First-principles data

r²SCAN gives the palladium ruthenium oxide PdRu2O4 (space group P2/m) a maximum on-site magnetic moment of 0.38 Bohr magnetons, a μ0M of 0.02 T and an absolute spin polarisation at the Fermi level of 8 %. r²SCAN predicts that Cr2Be17 (space group R-3m) has a maximum on-site magnetic moment of 2.65 Bohr magnetons, a μ0M of 0.36 T, an absolute spin polarisation at the Fermi level of 24 % and an energy gain of the FM state over the most stable alternative spin configuration of 145 meV per magnetic atom. r²SCAN gives the niobium fluoride NbF (space group Pmmn) a density ρ of 5.82 g/cm3, an energy above the convex hull of competing phases of 296 meV per atom, an E_coh per atom of 5.47 eV atom⁻¹ and a Fermi-level density of states of 0.52 per eV per atom. r²SCAN predicts that Ti5MoC2N4 (space group P-3m1) has a bulk modulus of 299 GPa. r²SCAN gives the calcium ruthenium selenide CaRu2Se5 (space group Pmmn) a net spin moment of 0.00 Bohr magnetons per atom. r2SCAN+rVV10 gives the lanthanum iron sulfide La2FeS4 (space group P-1) a formation energy per atom of -1.91 eV atom⁻¹. r²SCAN gives ScGeO2(BO3) (space group Pnnm) a formation energy per atom of -2.58 eV atom⁻¹. r²SCAN gives the strontium lanthanum copper oxide SrLa2CuO5 (space group C2/m) a formation energy per atom of -2.83 eV atom⁻¹. r²SCAN predicts that the platinum silicide Pt5Si2 (space group I4/m) has a net spin moment of 0.00 Bohr magnetons per atom. r2SCAN+rVV10 gives ZnAl2TaS6 (space group P1) a net spin moment of 0.00 Bohr magnetons per atom. r2SCAN+rVV10 predicts that the lanthanum tin oxide La2SnO5 (space group Pna21) has a net spin moment of 0.00 Bohr magnetons per atom. r²SCAN predicts that the hafnium oxide Hf3O4 (space group P21/m) has a formation energy per atom of -3.21 eV atom⁻¹. r2SCANh gives the lithium samarium oxide LiSmO2 (space group Pnma) (remark: 4f levels left out) a calculated Eg^dir of 5.79 eV. r²SCAN gives the Ti-W-Co compound Ti3W5Co2 (space group P4/mmm) a volume of 15.0 A^3/atom. r2SCAN+U gives the (01-12) surface plane of lead iron oxide Pb3Fe4O9 (space group R-3) a surface energy of 0.72 J m-2. r²SCAN predicts that LiMnFeIrPt2 (space group P4/mmm) has a volume of 13.9 A^3/atom. HSE gives Y4InN5 (space group C2/m) a calculated electronic band gap of 1.78 eV. r²SCAN predicts that the scandium copper germanide ScCuGe (space group F-43m) has a structural energy difference, ZrBeSi prototype minus this structure of -19 meV per atom. r2SCAN+rVV10 predicts that Al(C2N3)(CN2) (space group Pmma) has a formation energy per atom of -0.10 eV atom⁻¹. r²SCAN predicts that Li3Mg2Ni2RuO8 (100) (space group Cmm2) has a surface energy of 1.70 J m-2. r²SCAN predicts that the yttrium chromium carbide Y2Cr2C3 (space group C2/m) has a volume of 13.8 A^3/atom. r²SCAN predicts that the cobalt germanide CoGe2 (space group Fm-3m) has a formation energy per atom of -0.01 eV atom⁻¹. r2SCAN+rVV10 predicts that the copper aluminum tin phosphide CuAl2Sn2P5 (space group C2) has a formation energy per atom of -0.35 eV atom⁻¹. r2SCAN+U gives SrCoO(AsO4) (space group C2/c) a net spin moment of 0.00 Bohr magnetons per atom.